With PBEsol on HSE06 geometries, we obtain for interstitial H in diamond cubic Si [Fd-3m] (charge 0, spin 1/2, about D3d symmetry, nucleus: Si with 4 Si at 2.36 Å, 6.64 Å from the atom with the most spin, mean of 2 alike) (remark: this charge is never the stable one; probably depends on the cell's size; the isotropic part lacks core polarization) an isotropic HFCC of ²⁹Si of -9.82 MHz and an axial component b of the ²⁹Si hyperfine tensor (A∥ = a + 2b) of -0.04 MHz.